DFT results

Compound & Space group & Case & Theory & Result \\
\hline
HP3-silicon disulfide & - & (001) in-plane biaxial strain of -4.5% & PBE+D3(BJ) & ΔE vs. the undeformed cell 6.888 meV/atom; ⟨σ$_∥$⟩ (tension positive) -1.259 GPa \\
B1 magnesium sulfide & - & (001) in-plane biaxial strain of +1% & PBE+D3(BJ) & ΔE vs. the undeformed cell 2.054 meV/atom; ⟨σ$_∥$⟩ (tension positive) 1.760 GPa \\
ordered ZnS$_{0.5}$Te$_{0.5}$ & P3m1 & (0001) biaxial strain, ε$_∥$ = -3%, ε$_⊥$ = 0 & Stillinger-Weber (force field) & ΔE vs. the undeformed cell 41.91 meV/atom; ⟨σ$_∥$⟩ (tension positive) -10.22 GPa \\
indium nitride & - & (0001) biaxial strain, ε$_∥$ = +2.4%, ε$_⊥$ = 0 & PBEsol & ΔE vs. the undeformed cell 16.06 meV/atom; ⟨σ$_∥$⟩ (tension positive) 6.983 GPa \\
ordered Mg$_{0.5}$Zn$_{0.5}$O & P4/mmm & sheared by +4.5% between the [001] and [100] axes & r2SCAN & ΔE vs. the undeformed cell 7.388 meV/atom; shear stress component 5.520 GPa \\
ceria (CeO2) & Fm-3m & -1% biaxial strain in the (001) plane & SevenNet-0 (machine-learned potential) & ΔE vs. the undeformed cell 2.796 meV/atom; ⟨σ$_∥$⟩ (tension positive) -3.295 GPa \\
gallium nitride & - & (0001) biaxial strain, ε$_∥$ = -2.25%, ε$_⊥$ = 0 & PBEsol & ΔE vs. the undeformed cell 18.14 meV/atom; ⟨σ$_∥$⟩ (tension positive) -11.75 GPa \\
tetragonal PbTiO3 & P4mm & -0.8% biaxial strain in the (001) plane & LDA & ΔE vs. the undeformed cell 0.969 meV/atom; ⟨σ$_∥$⟩ (tension positive) -1.596 GPa \\